- Y2O3 with an amorphous structure, one triplet O2 molecule: r2SCAN on r2SCAN+rVV10 geometries (remark: not checked against measurements; a learned potential made the glass; the search can miss sites where the gas takes an electron or reacts; for the intact gas, which may also react with the glass; may be too low, as a cell with no path isn't counted; in some cells the gas reacts beyond the saddle, or the gas is partly an ion, which semilocal DFT favours, or some of the gas's spin passes to the glass, or a lower path may be missing, or the top is approximate, as no saddle converged, or counted from a lower form of the glass, or one of the path's saddles is unconfirmed, so the barrier may be too low, or the barrier is only a lower bound for its path) activation energy for permeation, from the gas phase to the top of the easiest path through the glass (median of 3 cells) 2.82 eV
- 4H-SiC(11-20) with 3.7 H per nm² adsorbed onto the initially bare surface, 1.07 nm² cell: r2SCAN+rVV10 (remark: from a provisional projection) average Si-C back-bond ICOHP before surface modification (bonds that stay intact, surface Si that receives 1 added H) -8.46 eV, mean ICOHP per intact Si–C back bond in the modified surface, surface Si carrying 1 added H -7.00 eV